{"compound": "P42/mnm ZnF2(100) on P42/mnm NiF2(100)", "method": "r2SCAN+rVV10 with HSE06 band edges", "valence band discontinuity ΔE_v (positive if higher in ZnF2) [eV]": -1.28, "conduction band discontinuity ΔE_c (positive if higher in ZnF2) [eV]": -1.11}
{"compound": "film of CsCl(100) on CrSBr(001)", "method": "r2SCAN+rVV10 with HSE06 band edges", "valence band discontinuity ΔE_v (positive if higher in CsCl) [eV]": 0.769, "conduction band discontinuity ΔE_c (positive if higher in CsCl) [eV]": 5.62}
{"compound": "film of CaF2(111) on TlErS2(0001)", "method": "r2SCAN+rVV10 with HSE06 band edges", "remark": "4f levels left out", "valence band discontinuity ΔE_v (positive if higher in CaF2) [eV]": -5.42, "conduction band discontinuity ΔE_c (positive if higher in CaF2) [eV]": 2.26}
{"compound": "film of Li2Te(110) on Ca3PN(110)", "method": "r2SCAN+rVV10 with HSE06 band edges", "valence band discontinuity ΔE_v (positive if higher in Li2Te) [eV]": -1.72, "conduction band discontinuity ΔE_c (positive if higher in Li2Te) [eV]": -0.419}
{"compound": "film of KCl(100) on In4Te3(010)", "method": "r2SCAN+rVV10 with HSE06 band edges", "valence band discontinuity ΔE_v (positive if higher in KCl) [eV]": -3.23, "conduction band discontinuity ΔE_c (positive if higher in KCl) [eV]": 2.90}
{"compound": "film of PtS2(0001) on BaMg2Sb2(0001)", "method": "r2SCAN+rVV10 with HSE06 band edges", "valence band discontinuity ΔE_v (positive if higher in PtS2) [eV]": -0.886, "conduction band discontinuity ΔE_c (positive if higher in PtS2) [eV]": -0.852}
{"compound": "Fm-3m NaCl(100) on C2221 BaNb2O6(001), fit 2", "method": "r2SCAN+rVV10 with HSE06 band edges", "valence band discontinuity ΔE_v (positive if higher in NaCl) [eV]": -0.114, "conduction band discontinuity ΔE_c (positive if higher in NaCl) [eV]": 2.23}
{"compound": "Pnma YScO3(100) on Pnma Bi2S3(100)", "method": "r2SCAN+rVV10 with HSE06 band edges", "valence band discontinuity ΔE_v (positive if higher in YScO3) [eV]": -1.47, "conduction band discontinuity ΔE_c (positive if higher in YScO3) [eV]": 3.21}